Simulation summary

Compound & Space group & Case & Functional & E$_{f}$ [eV atom⁻¹] \\
\hline
FeCoGaGe & P4/nmm & 1 + 1 superlattice & DFT (PBEsol) & -0.20 \\